Simulation summary

r²SCAN + T-matrix and Boltzmann transport gives Nb on the Zn site in ZnInGaO4 in R3m, no. 160 (ordered model, charge +3, no free-carrier scattering, 1e20 defects/cm³, 300 K, relaxation-time approximation) (remark: this method missed its lab check on dopants that give free carriers; the defect's scattering is probably a little low; the real, disordered material conducts heat much less well) a phonon frequency (below which 50% of the heat is carried) of 1.3 THz and a phonon mean free path (below which 50% of the heat is carried) of 230 nm.

HSE06 on r²SCAN geometries predicts that an O atom (bonded to 2 In and 1 Ga; 3.42 Å from the defect) at interstitial H (charge +1; as a hydroxyl; nearest metals Zn at 2.4 Å, Zn at 2.6 Å, In at 2.7 Å, In at 2.9 Å and Zn at 3.0 Å) in amorphous In-Ga-Zn-O (In:Ga:Zn = 5:1:6) (remark: such values missed their lab check; a learned potential made the glass) has a quadrupole coupling C_Q of ¹⁷O of 5.33 MHz.

r²SCAN+rVV10 predicts that the reaction O-H* + Ru(C6H6)(chd) → O-Ru(C6H6)(chd·H)* (Ru(C6H6)(chd) = (benzene)(1,3-cyclohexadiene)ruthenium) on model native oxide of W: a-WO3, 4.1 OH nm⁻² (1.46 nm² cell) (remark: this method missed its lab check on barriers; a lower path may exist; one patch of a glass that a learned potential made; the saddle may be that of another motion) has an activation barrier (from the adsorbed state) of 0.33 eV and a transition-state energy (relative to the separated reactants) of -0.66 eV.

RPBE + defect scattering theory gives a Cr substitutional in Al in Fm-3m, no. 225 (remark: it's magnetic in only some functionals) a residual resistivity in the dilute limit of 4.57 μΩ cm per at.%.

HISS predicts that interstitial O in a non-crystalline In-Ga-Zn mixed oxide (In:Ga:Zn = 1:4:1 by moles of metal) (at a site where it rests at charge 0 as a peroxide ion, with O bonded to In at 2.19 Å, In at 2.19 Å, and O bonded to Ga at 1.87 Å, In at 2.27 Å, Fermi level at the conduction band minimum, against ½O2) (remark: a learned potential made the glass; not checked against measurements, and a related check on crystals missed; one site in one model; includes a lasting rearrangement of the glass) has a formation energy (charge -2) of -3.27 eV.

unimolecular rate theory on CCSD(T)//PBE0-D3(BJ) predicts that gaseous SiClI3 (10 Pa in 100 Pa of N2) (remark: the same calculation in ωB97M-V missed its lab check on main-group rates) has a log10 of an upper bound on the total one-step unimolecular decomposition rate in s⁻¹ (100 °C) of -22.5, a log10 of an upper bound on the total one-step unimolecular decomposition rate in s⁻¹ (200 °C) of -14.8, a log10 of an upper bound on the total one-step unimolecular decomposition rate in s⁻¹ (300 °C) of -9.9, a log10 of an upper bound on the total one-step unimolecular decomposition rate in s⁻¹ (400 °C) of -6.5 and a temperature at which an upper bound on the total one-step unimolecular decomposition rate reaches 0.01 s⁻¹ of 620 °C.

PBE0-D3(BJ)//ωB97X-D3(BJ) gives the gas-phase dissociative electron attachment e⁻ + RhCp(CO)(CNMe) → RhCp(CO)⁻ + CNMe (CNMe: methyl isocyanide) (remark: not checked against measurements) a thermochemical threshold energy at 0 K of 0.96 eV.

r²SCAN+rVV10 gives polar orthorhombic (Pca21) HfO2 with W on 6.25% of the cation sites and compensating vacancies on 3.12% of the cation sites (stress-free, one quasi-random Hf29W2O64 cell) an effective coordination number of W of 5.8, a mean bond length of W of 1.939 Å, an effective coordination number of Hf of 6.7, a mean bond length of Hf of 2.127 Å, an effective coordination number of O of 3.2 and a mean bond length of O of 2.107 Å.

r²SCAN+rVV10 gives a slab model of the orthorhombic Pca21 HfO2 (001) surface (free-standing, 6 cation layers) (polar axis c, with 1 HCl taken up on each face per 26 Å² cell, faces named by its polarization as cut) (remark: not checked against measurements) an energy of the crystal that it was cut from relative to the bulk monoclinic (P21/c) phase of 44.8 meV per cation.

rev-vdW-DF2//r²SCAN+rVV10 gives the reaction S(g) → S(surface) on S adsorbed on clean Ru(0001), coverage 15.9 nm⁻² (0.76 nm² cell) (remark: r2SCAN+rVV10 missed its lab check; a rebuilt layer, which a real surface needn't reach) a mean reaction energy (from zero up to this coverage) of -4.42 eV.

binary-encounter-Bethe (BEB) theory on Hartree-Fock orbitals with an ωB97M-V threshold predicts that gaseous WOBr4 (name: tetrabromooxotungsten) (remark: not checked against measurements; Hartree-Fock's electronic state may differ from DFT's) has a total electron-impact ionization cross section at 12 eV of 0.458 Å², a total electron-impact ionization cross section at 15 eV of 2.94 Å², a total electron-impact ionization cross section at 20 eV of 7.88 Å², a total electron-impact ionization cross section at 30 eV of 14.1 Å², a total electron-impact ionization cross section at 50 eV of 18.8 Å² and a total electron-impact ionization cross section at 70 eV of 19.5 Å².

r²SCAN+rVV10//rev-vdW-DF2 predicts that the reaction RhCl(CO)2* + AlH2* → Rh(CO)2* + AlH2Cl* on Al/Rh-terminated RhAl(110) (remark: this method puts whole depositions too far uphill) has a reaction energy (each species adsorbed separately) of -1.41 eV.

HSE06 hybrid DFT gives HfSiSe in P4/nmm, no. 129 (r2SCAN structure) a ballistic conductance per area (across the (001) plane) of 0.0761 ×10¹⁵ S/m², a ballistic conductance per area (across the (100) plane) of 0.300 ×10¹⁵ S/m², a ballistic conductance per area (across the (110) plane) of 0.272 ×10¹⁵ S/m², a ballistic conductance per area (across the (101) plane) of 0.284 ×10¹⁵ S/m² and a ballistic conductance per area (across the (111) plane) of 0.265 ×10¹⁵ S/m².

LAK on r²SCAN geometries predicts that an O atom (bonded to 2 In and 1 Ga; 3.60 Å from the defect) at an O vacancy (charge 0; the missing O was bonded to 1 In and 2 Ga; nearest metals Ga at 1.5 Å, Ga at 1.5 Å, In at 2.3 Å, Ga at 2.7 Å and Ga at 3.5 Å) in amorphous In-Ga-Zn-O (In:Ga:Zn = 2:3:1) (remark: such values missed their lab check; a learned potential made the glass) has a quadrupole coupling C_Q of ¹⁷O of 4.89 MHz.

r2SCAN meta-GGA predicts that (Ca, Ta)-codoped w-GaN with Ca on 33.3% and Ta on 16.7% of cation sites (stress-free, one quasi-random Ga24Ca16Ta8N48 cell, single domain) (remark: the same calculation in r2SCAN+rVV10 missed its lab check; uncertain, as one strain is very soft) has a piezoelectric constant d31 of -5.6 pm/V and a piezoelectric constant d15 of -4.9 pm/V.

RPBE on r²SCAN+rVV10 geometries predicts that a shorted capacitor of tetragonal (P4mm) KNbO3 (001) between Ir-ended IrAl(001) electrodes (17 cation planes thick, ending in NbO2, CsCl-type IrAl strained to fit the film, abrupt single-domain model) (remark: not checked against measurements; the electrode is strained by up to 6.1%; sensitive to the k-mesh; carriers spilled into the film in r2SCAN+rVV10, so barriers and fields reflect a pinned band edge, not the interface) has an out-of-plane electric field in the film (negative if it opposes the polarization) of -1.8 MV/cm.

r²SCAN+rVV10//rev-vdW-DF2 gives the reaction AlH2(N(CH3)3)* → AlH2* + N(CH3)3* on Al-terminated θ-CuAl2(001) (remark: the same calculation in rev-vdW-DF2 missed its lab check) an activation barrier from the adsorbed reactant of 0.87 eV.

HSE06 hybrid DFT gives the B–vacancy pair moving on the In sublattice in zinc-blende InP (path: the lowest for long-range travel, charge -3) a migration barrier of 2.87 eV.

RPBE//rev-vdW-DF2 gives the reaction SiBr2I* → SiBrI* + Br* on Si-terminated hexagonal MoSi2(10-11) (remark: the surface itself rearranges) an activation barrier from the adsorbed reactant of 0.30 eV.

r2SCAN meta-GGA gives wurtzite ZnO with Be on 8.33% of the cation sites (stress-free, one quasi-random Zn44Be4O48 cell) (remark: not checked against measurements) an electromechanical coupling kt² of 7.0 %.

PBEsol (partly with r²SCAN force constants) + T-matrix and Boltzmann transport gives Mn on the Al site in wurtzite AlN (charge -1, 5 unpaired electrons, no free-carrier scattering, averaged over directions) (remark: the same calculation in r2SCAN missed its lab check on dopants that give free carriers; the defect's scattering is probably a little low; leaves out scattering by the defect's spin or reorientation) a threshold defect concentration (lowering the lattice thermal conductivity at 300 K by 10%) of 5.7e+18 cm⁻³ and a threshold defect concentration (lowering the lattice thermal conductivity at 300 K by 50%) of 9.7e+19 cm⁻³.

RPBE ΔSCF on r²SCAN+rVV10 geometries predicts that a C atom (bonded to O and 2 C, and to Mo of the surface; C-O 1.41 Å, C-C 1.47 to 1.51 Å, C-surface Mo 2.22 Å) of intact adsorbed hexafluoroacetylacetone (enol) on Mo(110) (clean surface) (coverage 0.89 per nm²) (remark: not checked against measurements) has a core-level C 1s binding-energy shift (relative to C bonded to O and 2 C in gaseous Hhfac, 1.23, 1.43 and 1.54 Å from its heavy neighbours, after adding the adsorbate-free surface's work function) of -4.23 eV.

r²SCAN+rVV10 gives the band of the rock of CH3 bonded to N (mixed with the bend of OH bonded to two Al; the 2nd highest in wavenumber of 3 such; 2 modes per cell) at the reacting site after the step O-H* + SiMe2(NMe2)2 → O-SiMe2(NMe2)* + HNMe2 on hydroxylated α-Al2O3(0001), with 15.3 bridging OH per nm² (1.4 nm² cell) (remark: the product may have lower forms) a share of the named motion in the band of 54 %.

BEEF-vdW on rescaled rev-vdW-DF2 geometries predicts that inward diffusion of H at the ferromagnetic Ni(111) surface (2.1 H atoms/nm², from its most stable site up to 2.15 Å deep to that 2.15 to 4.3 Å deep) has an overall barrier (without zero-point energy) of 0.46 eV.